First-principles data

r²SCAN gives interstitial O in zinc-blende BP (F-43m) (neutral) a minimum oxygen–boron separation r_min of 1.39 angstrom, a minimum oxygen–phosphorus separation r_min of 1.53 angstrom, a 2nd shortest O-P interatomic distance around O of 2.40 angstrom, a 2nd shortest O-B interatomic distance around O of 2.42 angstrom and an O–P distance (3rd nearest P atom) of 2.57 angstrom.